Q: What does r²SCAN give for diffusion of B interstitials along the Σ5 (310) symmetric tilt boundary with [001] tilt axis in CsCl-type RuAl (remark: not checked against measurements)?
A: The energy of the defect at the boundary minus that of the same defect in bulk RuAl is -1.35 eV.